DFT results

| Crystal | Symmetry | System | Theory | Remark | ¹³⁹La isotropic hyperfine coupling constant [MHz] | ¹³⁹La dipolar hyperfine term A_dip (A∥ = A_iso + 2A_dip) [MHz] |
|---|---|---|---|---|---|---|
| hexagonal La2O3 | P-3m1 | Mn on La's site, charge +2, spin 1, about C3v symmetry, nucleus: La with 7 O at 2.35 to 2.73 Å, 4.03 Å from the atom with the most spin, mean of 6 alike | HSE06 | hardly checked against measurements for such a metal; the isotropic part lacks core polarization | 0.92 | -0.39 |